{"formula": "InGaZnO4", "sg": "P2/m", "case": "Si on Ga's site next to interstitial O, with its cations ordered, in its lowest form at each charge", "xc": "DFT-HSE06", "remark": "not checked against measurements", "(+1/-1) charge transition level above the VBM at -1.5% hydrostatic volume change [eV]": 2.122, "(+1/-1) charge transition level above the VBM at +1.5% hydrostatic volume change [eV]": 2.179, "ε(+1/-1) − E_VBM at -2% biaxial (001) strain [eV]": 2.433, "ε(+1/-1) − E_VBM at +2% biaxial (001) strain [eV]": 1.891, "ε(+1/-1) − E_VBM under [100] uniaxial stress at -1% strain [eV]": 2.163, "ε(+1/-1) − E_VBM under [100] uniaxial stress at +1% strain [eV]": 2.144}